Calculated properties

r²SCAN and r²SCAN+rVV10 predicts that MoTe$_4$Br (space group P$\bar{1}$) has a max. polar LO freq. of 277 1/cm.

r2SCAN predicts that LiYW2O8 (space group P2/c) has an ω$_{max}$ of 933 1/cm, a frequency of the highest longitudinal optical (LO) mode at the Γ point of 933 1/cm, a mean phonon frequency of 384 1/cm, a Debye characteristic temperature from the first moment of the phonon spectrum of 737 K, a largest phonon band gap of 15 1/cm and a ZPVE of 71.5 meV atom⁻¹.

r²SCAN+U predicts that MgV2O4 (space group Cm) has a mean on-site interatomic force constant (IFC) for Mg of 197 N/m, a mean on-site interatomic force constant (IFC) for V of 304 N/m and a mean on-site interatomic force constant (IFC) for O of 209 N/m.

HSE06 + SOC predicts that Bi$_2$S$_3$ (space group C2/m) has an undoped Seebeck coefficient at 300 K of -503 uV/K, an undoped Seebeck coefficient at 600 K of -278 uV/K and an undoped Seebeck coefficient at 900 K of -202 uV/K.

r2SCAN predicts that ordered Cd$_{0.5}$Zn$_{0.5}$Se$_{0.5}$S$_{0.5}$ (space group P3m1) has an isochoric specific heat capacity (298 K) of 0.325 J/(g K).

r²SCAN+rVV10 gives CaAgBi (space group P63mc) a V/N of 26.1 A^3/atom.

r2SCAN predicts that CaMg(TeO$_3$)$_2$ (space group C2/c) (remark: without LO-TO splitting) has a highest optical phonon frequency at Γ of 831 1/cm.

r2SCAN predicts that AgCu$_2$MnS$_4$ (space group I$\bar{4}$2m) has a vibrational contribution to the free energy at 50 K of 34 meV atom⁻¹, a vibrational contribution to the free energy at 100 K of 29 meV atom⁻¹, a vibrational contribution to the free energy at 200 K of 9 meV atom⁻¹, a vibrational contribution to the free energy at 298 K of -22 meV atom⁻¹, a vibrational contribution to the free energy at 600 K of -158 meV atom⁻¹ and a vibrational contribution to the free energy at 1000 K of -397 meV atom⁻¹.